At the HSE06-D3(BJ)//r2SCAN+rVV10 with a ωB97M-V cluster correction level, the etch step (*Si)GeF3 + HCl(g) → *SiH + GeClF3(g) (HCl breaking the last Ge-Si back bond) on Si(111) with a monolayer of H (one on each outermost Si atom) (in-plane cell area of 1.15 nm²) (remark: not checked against measurements) shows an adsorption energy before reaction (negative if bound) of -0.26 eV, a reaction energy (from the separated reactants to the separated products) of 0.26 eV, a reaction energy (from the separated reactants to the adsorbed products, before desorption) of -0.01 eV and a desorption energy of the gaseous product of 0.27 eV.

According to RPBE//r2SCAN+rVV10, the reaction O-H* + SiH3(NMe2) → O-SiH3* + HNMe2 (first ligand exchange) on non-crystalline SiO₂ with 4.1 surface OH per nm² (surface supercell of 1.45 nm²) (remark: not checked against measurements; one patch of a glass that a learned potential made) has an adsorption energy before reaction (negative if bound) of -0.21 eV, a reaction energy (from the separated reactants to the separated products) of -0.51 eV, a reaction energy (from the separated reactants to the separated products, at the best site found) of -0.52 eV, a reaction energy (from the separated reactants to the adsorbed products, before desorption) of -0.41 eV and a desorption energy of the gaseous product of -0.10 eV.

At the HSE06-D3(BJ)//r2SCAN+rVV10 level, the etch step (*Ge)(*GeH)(*Si)SiH + H2O(g) → (*Ge)(*GeH)SiH(OH) + *SiH (H2O breaking the Si-Si back bond) on Si₀.₅Ge₀.₅(100)-(2×1):H (one H per dimer atom) (Si site with initial bond lengths Si–H 1.49 Å, Si–Si 2.36 Å, Si–Ge 2.40 and 2.45 Å, cleavage of the 2.36 Å bond, 1.22 nm² surface cell) (remark: not checked against measurements; one random arrangement of the alloy) shows an adsorption energy before reaction (negative if bound) of -0.24 eV, a reaction energy (from the separated reactants to the product) of -0.05 eV and a reaction energy (from the separated reactants to the product, at the best site found) of -0.11 eV.